First-principles data

DFT-LDA gives a perovskite-type SrTiO3/CaTiO3 superlattice with (110) interfaces (1 and 3 cation planes in turn, stress-free) (remark: not checked against measurements) an energy relative to 0.25 perovskite SrTiO3 + 0.75 perovskite CaTiO3 of 54.8 meV per formula unit.